Task: estimate the r²SCAN result for Rb8Zn4Ge4O15(O2) (P21).
Answer: bulk modulus 60 GPa

Task: estimate the r²SCAN+rVV10 result for MgSnTe2 (R-3m).
Answer: bulk modulus 49 GPa

Task: estimate the r²SCAN+rVV10 result for AgZnGaSe3 (Cm).
Answer: bulk modulus 63 GPa

Task: estimate the r²SCAN result for RhTi3Se6 (R-3).
Answer: bulk modulus 68 GPa

Task: estimate the r²SCAN+rVV10 result for K8Hg2In5VTe16 (I-4m2).
Answer: bulk modulus 22 GPa

Q: What does r²SCAN+rVV10 give for CsAg2VSeS3 (Pna21)?
A: The bulk modulus is 19 GPa.

Q: What does r²SCAN+rVV10 give for Cu4ZnGa2GeS8 (P-42m)?
A: The bulk modulus is 89 GPa.

Q: What does r²SCAN give for La2Pd3O9 (I23)?
A: The bulk modulus is 99 GPa.

Q: What does r²SCAN+U give for Ni3Mn3V4O16 (C2221)?
A: The bulk modulus is 120 GPa.

Q: What does r²SCAN give for Ba12HfO8(O2)6 (I4/mmm)?
A: The bulk modulus is 80 GPa.

Task: estimate the r²SCAN result for BaIn4O7 (C2/c).
Answer: bulk modulus 66 GPa

Q: What does r²SCAN give for CaEu2Zn (P4/mmm)?
A: The bulk modulus is 22 GPa.